a (010)-oriented V$_3$SiC surface in Cmcm, no. 63 (terminated by 2 Si, with 2 V beneath) was studied in r²SCAN, where its E$_{vac}$ − E$_F$ equals 4.98 eV.
Within r²SCAN, a (101)-oriented In$_2$CuAsS$_2$ surface in I$\bar{4}$m2, no. 119 (Cu-terminated, with S beneath) is found to have an E$_{vac}$ − E$_F$ of 4.32 eV.
A neutral vacancy on the B sublattice in MnB$_4$ in Pnnm, no. 58 (4g site at (0.23, 0.68, 0), under B-rich conditions) was studied in r²SCAN, where its energy of formation equals 1.34 eV.
O on F's site in SrZnAsF in P4/nmm was studied in HSE06, where its charge-state transition level (0/-1) referenced to the VBM equals 0.04 eV and its charge-state transition level (0/-1) under the CBM equals 1.46 eV.
Within r²SCAN, a (10$\bar{1}$)-oriented AgPO$_3$ surface in P2$_1$/c, no. 14 (O-terminated, with Ag, PO$_2$, O and P beneath) is found to have a γ$_{surf}$ of 0.34 J/m2.
A neutral Te vacancy in Sn5Te6 in R-3m (site 6c at 0 0 0.19, Te-rich) was studied in r2SCAN+rVV10, where its energy of formation equals 1.19 eV.
Within HSE06, a (11$\bar{2}$0)-oriented AgLa$_3$SiS$_7$ surface in P6$_3$, no. 173 (La-terminated, with S, La and 2 S beneath, from the bulk band edges) is found to have an EA of 1.98 eV.
Within r2SCAN+rVV10 with HSE06 band edges, Dy vacancy in NaDySe2 in R-3m (remark: further charges may be stable; 4f levels left out) is found to have a charge-state transition level (-2/-3) referenced to the VBM of 1.20 eV and a charge-state transition level (-2/-3) under the CBM of 1.42 eV.
Within HSE06, a (010)-oriented MgP$_4$ surface in P2$_1$/c, no. 14 (P-terminated, with P beneath, from the bulk band edges) is found to have an ionisation energy of 5.46 eV.
F on Te's site in AuAlTe2 in P42/m was studied in r2SCAN+rVV10 with HSE06 band edges, where its charge-state transition level (+1/-1) referenced to the VBM equals 1.36 eV and its charge-state transition level (+1/-1) under the CBM equals 1.06 eV.
Within r2SCAN with HSE06 band edges, interstitial In in In3AlO6 in R-3 (remark: further charges may be stable) is found to have a number of unpaired spins in charge state +3 of 0.00 and a number of unpaired spins in charge state +2 of 1.
A Si atom occupying an As lattice site in CaAs in P$\bar{6}$2m, no. 189 (site multiplicity 2, Wyckoff letter e, coordinates 0 0 0.29) was studied in r2SCAN+rVV10 with HSE06 band edges (remark: further charges may be stable), where its charge-state transition level (+1/0) referenced to the VBM equals 0.08 eV and its charge-state transition level (+1/0) under the CBM equals 0.31 eV.